Calculated properties

[HSE06 (relaxed in HSE06)] F interstitial in amorphous In-Ga-Zn-O (In:Ga:Zn = 1:3:2) (remark: a learned potential made the glass; not checked against measurements; a lower hop is often missed; one hop doesn't show how mobile it is): std. dev. over sites of the minimum single-hop F migration energy, charge state -1 = 0.32 eV
[HSE06 (relaxed in HSE06)] an O vacancy holding one H in amorphous In-Mg oxide (In:Mg = 5:1) (remark: a learned potential made the glass; not checked against measurements; in r2SCAN it would probably ionise first at some sites): SD over sites of the lowest one-hop barrier, H moving among the metal atoms, q = +1 = 0.54 eV